Computed values

- interstitial C at the coincidence interface of tetragonal MoSi2(110) with TiN(001), most stable site, one solute atom per 1.06 nm², matched at 6:12 surface cells, rotated by 1.7°, TiN strained by 2.7% and -3.8%: DFT (r2SCAN) (remark: an idealized interface, with no sites tried inside the TiN) minimum C-Si distance from the solute 1.76 Å, minimum C-Ti distance from the solute 2.05 Å, minimum C-Mo distance from the solute 2.36 Å, Bader charge of the carbon solute -2.35 e, site volume of the C solute from Voronoi tessellation 10.0 Å3
- C replacing Si at the (111) twin boundary in NiSi with the MnP structure, most stable site, one solute atom per 1.14 nm²: DFT (r2SCAN) minimum C-Si distance from the solute 1.90 Å, minimum C-Ni distance from the solute 2.04 Å, Bader charge of the carbon solute -1.41 e, site volume of the C solute from Voronoi tessellation 10.0 Å3